Calculated properties

DFT-r2SCAN predicts that a dilute Cu solute in B2N2Zr3 (R-3m) has an E_sol(Cu) of 0.38 eV, a copper solution energy E_sol at saturation of 0.51 eV, a misfit volume of Cu of 8.2 Å³ and a solution enthalpy difference (at saturation minus from the element) of 0.14 eV. DFT-r2SCAN predicts that a dilute Cu solute in Al6Co17Fe9 (Fm-3m) has an E_sol(Cu) of 0.77 eV, a copper solution energy E_sol at saturation of 0.77 eV, a misfit volume of Cu of 1.3 Å³ and a solution enthalpy difference (at saturation minus from the element) of 0.00 eV. DFT-r2SCAN predicts that a dilute Cu solute in Fe3SiTa2 (P6_3/mmc) has an E_sol(Cu) of 0.24 eV, a copper solution energy E_sol at saturation of 0.24 eV, a misfit volume of Cu of 0.8 Å³ and a solution enthalpy difference (at saturation minus from the element) of 0.00 eV. DFT-r2SCAN predicts that a dilute Cu solute in B3Ru2 (P6_3/mmc) has an E_sol(Cu) of 2.08 eV, a copper solution energy E_sol at saturation of 2.08 eV, a misfit volume of Cu of -0.7 Å³ and a solution enthalpy difference (at saturation minus from the element) of 0.00 eV.